Calculated properties

At the r2SCAN+D3(BJ) level, As on the S site (AsS) (site 4 of 4) in trigonal TaSn3S8 (#164) (sublattice concentration 1/24) shows an energy of substitution of 2.28 eV.
At the GGA-PBEsol level, neutral H at an interstitial site (H_i) in tetragonal LuScCu2O2Se2 (#99) (32-atom supercell, elemental reference states) shows a formation energy E_f of 1.28 eV.
At the r²SCAN level, hexagonal TaMoRh3Co3 (#187) shows a D(E) averaged from about 0.4 eV below to about 0.4 eV above EF of 0.686 states/eV per atom, a DOS spin polarization near EF of -26.40 % and a maximum atom-resolved spin moment of 1.360 Bohr magnetons.
According to GFN1-xTB (tight binding), Zr on the Ti site (ZrTi) in hexagonal TiS (#187) (sublattice concentration 1/18) (remark: doubtful: this method may have relaxed the cell to another structure than the given one) has a D(E) averaged from about 0.4 eV below to about 0.4 eV above EF of 2.772 states/eV per atom.
According to GGA-PBEsol, orthorhombic La2Pd4GaAl3 (#21) has a D(E) averaged from about 0.4 eV below to about 0.4 eV above EF of 0.660 states/eV per atom.
At the GGA-PBEsol level, K2NaCdF6 (I4/m) shows a wavenumber of the lowest-lying optical phonon at the Brillouin zone centre (negative if imaginary) of -39.71 cm⁻¹.
At the MGGAC level, a neutral vacant Au site (VAu) in tetragonal AuCu2SiS4 (#121) (32-site supercell) (remark: doubtful: the average over energy may be far from the value at the Fermi level itself, and can even change the other way) shows a D(E) averaged from about 0.4 eV below to about 0.4 eV above EF of 0.605 states/eV per atom.
According to HSE, monoclinic Pd2Au5Ag2 (#12) has a D(E) averaged from about 0.2 eV below to about 0.2 eV above EF of 0.258 states/eV per atom.
According to GAM, Lu on the Ba site (LuBa) in B8 BaO (12.5% Lu-doped) has a maximum atom-resolved spin moment of 0.043 Bohr magnetons.
At the r2SCAN+D3(BJ) level, the (010) surface of Cs2PdBi2 (Cmcm) (7.6 Å film) shows an ionization potential of 2.42 eV.
At the Stillinger-Weber (force field) level, Cd4Hg6Se4Te5S (Pm) shows a S-wave velocity of the polycrystalline material of 1.642 km/s and a ΘD (elastic) of 175.4 K.
At the r²SCAN level, a (10-10)-oriented surface of hexagonal TiPdSi (#189) (t_film = 9.2 Å) shows a work function of 4.43 eV.
According to GGA-PBEsol, a (010)-oriented surface of monoclinic CsCo3O6 (#12) (t_film = 8.4 Å) has a work function of 5.02 eV.
According to BEEF-vdW, LaZn4 (Cmcm) has a D(E) averaged from about 0.4 eV below to about 0.4 eV above EF of 0.645 states/eV per atom.
At the MACE-MPA-0 (machine-learned potential) level, rhombohedral Zr5SeO7 (#160) (remark: doubtful: it relaxed to a cell whose proportions differ from the given one's by over 8%) shows a Hill shear modulus of 46.44 GPa, a modulus of elasticity (Hill average) of 123.4 GPa, a maximum zone-centre vibrational frequency of the computational cell of 473.4 cm⁻¹, an energy relative to the composition-weighted average of Zr5O8 and Zr5Se8 in their R-3m forms of 9.257 meV/atom, a Poisson's ratio (Hill) of 0.329 and a longitudinal sound velocity vl (polycrystalline) of 5.652 km/s.
According to WC, Nb2MoCN2 (P3m1) has a D(E) averaged from about 0.4 eV below to about 0.4 eV above EF of 0.233 states/eV per atom.
According to r²SCAN, a neutral Ge self-interstitial (Ge_i) in hexagonal La2Ni2GeAs (#187) (24-site supercell) has a maximum displacement of a host atom from its unrelaxed position of 2.157 Å.
At the AM05 level, monoclinic Ni4Au3In2 (#12) shows a D(E) averaged from about 0.4 eV below to about 0.4 eV above EF of 0.691 states/eV per atom.
At the r²SCAN level, monoclinic Ag2V2TiS6 (#12) shows a shortest interatomic distance of 2.274 Å.
At the HSE12s level, the (110) surface of Sc5Co4Sn (P4/mmm) (6.5 Å film) (remark: doubtful) shows a magnetic moment per atom of 0.25 Bohr magnetons per atom.
According to r2SCAN+rVV10, a neutral Te vacancy (site 4 of 5) in Ge2BiInTe5 (P3m1) (36-atom cell) has an average nearest-neighbor outward relaxation at the defect site of -0.132 Å and a maximum displacement of a host atom from its unrelaxed position of 0.245 Å.
According to r²SCAN, a neutral vacant Al site (VAl) in rhombohedral Ag4Al3 (#146) (28-site supercell) has a D(E) averaged from about 0.4 eV below to about 0.4 eV above EF of 0.266 states/eV per atom.
At the HSE level, a neutral vacant Mn site (VMn) in tetragonal CeMnSi (#129) (24-atom supercell, elemental reference states) (remark: doubtful: it includes the strain energy of another functional's geometry) shows a formation energy E_f of -0.50 eV.
At the r²SCAN level, the (100) surface of YbCuAs2 (P4/nmm) (9.7 Å film) shows an average nearest-neighbor distance of 2.592 Å, a height difference between the highest and lowest nuclei in the film of 8.211 Å and a shortest interatomic distance of 2.281 Å.